Calculations on (tert-butyl)(dimethylamino)dimethylsilane adsorbed on bare (110) face of tungsten (lateral cell area 1.13 nm², under 10 Pa of gas) with transition-state theory on optB88-vdW//r2SCAN+rVV10 (remark: not checked against measurements) yield a log10(equilibrium coverage) of the molecularly adsorbed species at 250 °C, as a fraction of sites and with reactions neglected of -6.6. Calculations on tricarbonyl(trimethylenemethane)ruthenium adsorbed on chlorinated monoclinic HfO2(-111) slab with a terminal Cl density of 2.3 nm⁻² and a bridging Cl density of 6.9 nm⁻² (lateral cell area 1.31 nm², under 10 Pa of gas) with transition-state theory on r2SCAN+rVV10 (remark: not checked against measurements; includes the strain of a crowded layer) yield a log10(equilibrium coverage) of the molecularly adsorbed species at 250 °C, as a fraction of sites and with reactions neglected of -8.9. Calculations on bis(cyclopentadienyl)cobalt adsorbed on a full inhibitor layer of aniline (bound by aniline → C6H6N* + ½ H2; 1.9 per nm²) on bare (0001) face of ruthenium (lateral cell area 1.57 nm², under 10 Pa of gas) with transition-state theory on r2SCAN+rVV10 (remark: not checked against measurements; with estimated vibrations) yield a log10(equilibrium coverage) of the molecularly adsorbed species at 250 °C, as a fraction of sites and with reactions neglected of -3.7. Calculations on Mo(CO)6 adsorbed on a full inhibitor layer of pyridine (bound by pyridine → C5H4N* + ½ H2; 4.5 per nm²), less one molecule per cell, on TiN(100) (clean surface) (lateral cell area 1.78 nm², under 10 Pa of gas) with transition-state theory on rev-vdW-DF2//r2SCAN+rVV10 (remark: not checked against measurements; its electronic state is in doubt; with estimated vibrations) yield a log10(equilibrium coverage) of the molecularly adsorbed species at 250 °C, as a fraction of sites and with reactions neglected of -9.2.